Computed values

At the r²SCAN level, FeGe$_2$HfZr (C2/m) shows a size of the spin moment per iron atom with spin-orbit interaction included of 2.10 Bohr magnetons.